1. CrFe3Sb4 (space group P-3m1), (10-10) surface, 10.2 Å film: TM net magnetic moment μ 0.96 μB/atom
2. ReCrRh₆As₈ (space group Cm, #8): GGA-PBEsol net magnetic moment μ 0.08 μB/atom